Calculated properties

DFT-HSE06 gives GdCmZr2O7 (No. 74) a calculated smallest valence-to-conduction band separation at the same k-point of 4.44 eV and a calculated electronic band gap Eg with SOC included of 3.88 eV.
DFT-HSE06 predicts that CaCo2P2O8 (No. 15) has a calculated smallest valence-to-conduction band separation at the same k-point of 4.55 eV.
DFT-HSE06 gives CePaVO6 (P-31c) a calculated smallest valence-to-conduction band separation at the same k-point of 1.62 eV.
DFT-HSE06 gives In6MgCl8 (No. 148) a calculated smallest valence-to-conduction band separation at the same k-point of 3.12 eV and a calculated electronic band gap Eg with SOC included of 3.07 eV.
r2SCAN+U gives NpRaO3 (No. 74) a calculated smallest valence-to-conduction band separation at the same k-point of 2.50 eV and a calculated electronic band gap Eg with SOC included of 2.21 eV.
DFT-HSE06 gives MgNa2GeS4 (No. 82) a calculated smallest valence-to-conduction band separation at the same k-point of 3.99 eV and a calculated electronic band gap Eg with SOC included of 3.98 eV.
DFT-HSE06 predicts that SnLa2O2S3 (No. 62) has a calculated smallest valence-to-conduction band separation at the same k-point of 2.84 eV, a calculated electronic band gap Eg with SOC included of 2.79 eV and a calculated SOC-corrected minimum direct gap of 2.79 eV.
DFT-HSE06 predicts that Cs2Sb4O11 (No. 12) has a calculated smallest valence-to-conduction band separation at the same k-point of 3.84 eV, a calculated electronic band gap Eg with SOC included of 3.81 eV and a calculated SOC-corrected minimum direct gap of 3.84 eV.
r2SCAN+rVV10 predicts that TlSbCl4 (P21/c) has a calculated smallest valence-to-conduction band separation at the same k-point of 3.58 eV and a calculated electronic band gap Eg with SOC included of 3.28 eV.
DFT-HSE06 predicts that V2LaK2CsO8 (No. 11) has a calculated smallest valence-to-conduction band separation at the same k-point of 5.35 eV and a calculated electronic band gap Eg with SOC included of 5.33 eV.
DFT-HSE06 gives Cr2AlCsO8 (No. 12) a calculated smallest valence-to-conduction band separation at the same k-point of 3.73 eV and a calculated electronic band gap Eg with SOC included of 3.72 eV.
r2SCAN+U gives Mn2Ba2RbF11 (No. 139) a calculated smallest valence-to-conduction band separation at the same k-point of 1.92 eV.
r2SCAN+rVV10 gives BaMgHgCl6 (P312) a calculated smallest valence-to-conduction band separation at the same k-point of 3.46 eV and a calculated electronic band gap Eg with SOC included of 3.33 eV.
DFT-HSE06 gives Cs2PtBr2Cl2 (Pmm2) a calculated smallest valence-to-conduction band separation at the same k-point of 3.29 eV, a calculated electronic band gap Eg with SOC included of 3.00 eV and a calculated SOC-corrected minimum direct gap of 3.00 eV.
DFT-r2SCAN predicts that Rb3PuAs2O8 (No. 12) has a calculated smallest valence-to-conduction band separation at the same k-point of 1.25 eV and a calculated electronic band gap Eg with SOC included of 1.09 eV.
DFT-HSE06 predicts that Pu4PaO10 (No. 87) has a calculated smallest valence-to-conduction band separation at the same k-point of 0.19 eV.